DFT results

According to r2SCAN, K2PtC2 [P-3m1] (+3% uniaxial strain along [11-20], other dimensions held) has a mean distance to the nearest neighbour of 2.111 Å, a shortest distance from K to its first shell of neighbours of 3.027 Å and a longest distance from K to its first shell of neighbours of 3.069 Å.